DFT results

Crystal & Symmetry & Case & Method & Result \\
\hline
Re1 Ta1 V1 & Imma, no. 74 & - & GGA-PBEsol & distance from rhenium to the furthest atom in its first coordination sphere 2.573 angstrom \\
B1 Re3 & Cmcm, no. 63 & P = 5 GPa & r²SCAN & distance from rhenium to the furthest atom in its first coordination sphere 2.235 angstrom; change in cell volume -1.219 % \\
Mo1 Re1 Te4 & C2/m, no. 12 & ε_[010] = +1.2%, uniaxial & rev-vdW-DF2 & distance from rhenium to the furthest atom in its first coordination sphere 3.049 angstrom; average lateral strain -0.582 % \\
Mo1 Re1 Se4 & Cm, no. 8 & ε_[100] = -2.4%, uniaxial & rev-vdW-DF2 & distance from rhenium to the furthest atom in its first coordination sphere 2.546 angstrom; average lateral strain 0.361 % \\
Mo1 Re1 S2 Te2 & Imm2, no. 44 & -1.2% (001) biaxial strain & r²SCAN & distance from rhenium to the furthest atom in its first coordination sphere 2.354 angstrom; strain component in the direction normal to (001) 1.288 % \\
WRe3B8 & Imm2 & +2.4% biaxial strain in the (001) plane & GGA-PBEsol & distance from rhenium to the furthest atom in its first coordination sphere 2.311 angstrom; strain component in the direction normal to (001) -1.159 % \\
C1 Re2 Si1 Y1 & Cmcm, no. 63 & - & GGA-PBEsol & distance from rhenium to the furthest atom in its first coordination sphere 1.940 angstrom \\
Re1 Sb4 & P-1, no. 2 & -0.5% (100) biaxial strain & GGA-PBEsol & distance from rhenium to the furthest atom in its first coordination sphere 2.717 angstrom; strain component in the direction normal to (100) 0.330 % \\
B4 Re1 & Immm, no. 71 & +2.25% (010) biaxial strain & GGA-PBE & distance from rhenium to the furthest atom in its first coordination sphere 2.321 angstrom; strain component in the direction normal to (010) -1.271 % \\
Bi1 O4 Re1 & Cmcm, no. 63 & - & DFT-LDA & distance from rhenium to the furthest atom in its first coordination sphere 2.013 angstrom \\
Mo2 Re1 S8 W1 & Pmm2, no. 25 & - & r2SCAN+D3(BJ) & distance from rhenium to the furthest atom in its first coordination sphere 2.401 angstrom \\
Nb1 Re1 V2 Zr2 & C2/m, no. 12 & +3% (010) biaxial strain & GGA-PBEsol & distance from rhenium to the furthest atom in its first coordination sphere 2.706 angstrom; strain component in the direction normal to (010) -3.655 % \\
Co5 Re3 & Pmm2, no. 25 & +1.2% (010) biaxial strain & GGA-PBEsol & distance from rhenium to the furthest atom in its first coordination sphere 2.820 angstrom; strain component in the direction normal to (010) -0.843 % \\
ZnReS4 & P2/m & at 9 GPa & GGA-PBEsol & distance from rhenium to the furthest atom in its first coordination sphere 2.328 angstrom; change in cell volume -6.327 % \\
Mo3 Re1 S8 & Pmm2, no. 25 & -0.8% (010) biaxial strain & r2SCAN+D3(BJ) & distance from rhenium to the furthest atom in its first coordination sphere 2.399 angstrom; strain component in the direction normal to (010) 0.423 % \\
ReTcB4 & C2/m & +0.75% biaxial strain in the (001) plane & GGA-PBEsol & distance from rhenium to the furthest atom in its first coordination sphere 2.261 angstrom; strain component in the direction normal to (001) -0.361 % \\